First-principles data

- Si3Ge2Sn [P3m1, No. 156], neutral Si antisite on the Sn site (Si_{Sn}), 24-atom cell, chemical potentials of the pure elements: RPBE (remark: doubtful: it includes the strain energy of another functional's geometry) defect formation energy -0.8 eV
- Hf4CN [Cmmm, No. 65], (100) slab, slab thickness = 7.5 Å: GGA-PBEsol surface energy 2.6 J/m²
- BiCu4Sb3S8 [Pm, No. 6]: HSEsol calculated band gap 1.3 eV
- α-Sn [Fd-3m, No. 227]: WC bulk modulus 43 GPa [observed: bulk modulus = 42.6 GPa (α (diamond cubic))]
- Mo, (001) film, about 11 Å thick: DFT-LDA work function 4.3 eV
- In2Al6Te2Se3S3 [P3m1, No. 156]: PBE+D3(BJ)+SOC energy of mixing from In8Te2Se3S3 and Al8Te2Se3S3 in the P3m1 structure 24.59 meV/atom
- BiSbSe3, 2D sheet: LAK ionization potential 5.8 eV
- TaW2MoN4 [Amm2]: SCAN (remark: doubtful: it includes the strain energy of another functional's geometry) energy of formation -0.5 eV per atom
- ordered Hf0.5Zr0.5O2 [P-4m2, No. 115], neutral Zr vacancy (V_{Zr}), 24-atom supercell at +2.4% equibiaxial strain parallel to (001), pure elements as reservoirs: DFT-LDA (remark: doubtful: it includes the strain energy of another functional's geometry) defect formation energy 17.1 eV
- hexagonal CdTe, (11-20) slab, slab thickness = 11.5 Å: optB88-vdW ionization potential 5.5 eV [observed: CdTe (F-43m): ionisation energy = 5.8 eV]
- Hf3Si3N8 [Imm2]: revTPSS mean electron mass 0.44 electron masses
- In4Te3 [R-3m], (10-11) surface, 7.4 Å film: GGA-PBEsol surface energy 0.4 J/m²